DFT results

| Formula | System | Theory | Average Hg-Cl bond distance [Å] | Closest intermolecular Cl···Cl contact [Å] | Nearest Hg–Cl distance between neighboring molecules [Å] |
|---|---|---|---|---|---|
| solid HgCl2 | molecular crystal, space group Pnma, 4 formula units per primitive cell | rev-vdW-DF2 | 2.329 | 3.25 | 3.35 |